Simulation summary

1. methyl-terminated amorphous SiO2 with residual OH (2.8 Si-CH3 and 1.4 OH per nm²), a model of SiOCH, reaction O-[C3H9Si]* + RuCp2 → O-Ru(C5H5)* + [C3H9Si]C5H5 (RuCp2 = bis(cyclopentadienyl)ruthenium) at a full inhibitor layer of (dimethylamino)trimethylsilane (bound by SiMe3(NMe2) + H* → SiC3H9* + C2H7N; 0.7 per nm²), 1.45 nm² cell, gas at 10 Pa: transition-state theory on optB88-vdW//r²SCAN+rVV10 (remark: not checked against measurements; a higher saddle may lie on the way; from a constrained structure, not a true saddle; one patch of a glass that a learned potential made; the slab may have a lower form; with estimated vibrations) lg(k/s⁻¹) for the reaction starting from the adsorbed state, 250 °C -20.7
2. amorphous HfO2 surface with an OH density of 6.7 nm⁻², reaction O-[C5H13O2Si]* + Hf(NMe2)4 → O-Hf(NMe2)3* + [C5H13O2Si]NMe2* (Hf(NMe2)4 = tetrakis(dimethylamido)hafnium) at a full inhibitor layer of trimethoxy(propyl)silane (bound by Si(nPr)(OMe)3 + H* → SiC5H13O2* + CH4O; 2.5 per nm²), less one molecule per cell,, 1.19 nm² cell, gas at 10 Pa: transition-state theory on ωB97M-V//r²SCAN+rVV10 (remark: not checked against measurements; from a constrained structure, not a true saddle; one patch of a glass that a learned potential made; the true top may be higher; with estimated vibrations) lg(k/s⁻¹) for the reaction starting from the adsorbed state, 250 °C -7.1
3. a-Si3N4 surface bearing 4.3 NH2 groups and 4.3 NH groups per nm², reaction N-H* + Ru(tmm)(CO)3 → N-Ru(CO)3(tmm·H)* (Ru(tmm)(CO)3 = tricarbonyl(trimethylenemethane)ruthenium) at a full inhibitor layer of butyltrihydroxysilane (bound by Si(nBu)(OH)3 + NH2* → SiC4H11O3* + NH3; 3.4 per nm²), 1.16 nm² cell, gas at 10 Pa: transition-state theory on rev-vdW-DF2//r²SCAN+rVV10 (remark: not checked against measurements; from a constrained structure, not a true saddle; its edge-sharing tetrahedra may be unusually reactive; one patch of a glass that a learned potential made; the slab has a lower form; with estimated vibrations) lg(k/s⁻¹) for the reaction starting from the adsorbed state, 250 °C -30.7